Simulation summary

tetragonal PdPt6Ti in P4/mmm, no. 123, at 10 GPa | DFT-HSE06 | calculated band gap E_g 0.00 eV
thortveitite-type cobalt pyroarsenate, at 15 GPa | HISS (remark: doubtful: the cells may be in different spin or electronic states, so their differences needn't come from the stated change) | calculated band gap E_g 5.18 eV
Al4As3Sb in Pmm2 | DFT (LDA) | calculated band gap E_g 0.75 eV
cubic AlCs2H6Na in Fm-3m, no. 225 | DFT-r2SCAN | calculated band gap E_g 2.74 eV